Simulation summary

O-covered Mo(110) (0.50 ML, threefold sites, 2×1), surface Mo atom (bonded to 2 O and 10 Mo, and to Cl of the adsorbate; 1.1 Å below the adsorbate-free surface's top heavy atom) beside reacted BCl3 (split into BCl2 (on Mo and O) and Cl (on Mo)), adsorbed at a surface density of 0.89 × 10¹⁴ per cm²; r2SCAN on r2SCAN+rVV10 geometries (remark: other products may be lower); Bader charge of Mo (ground state): 0.72 e; Bader charge of Mo (with the core hole, counting its charge): 0.26 e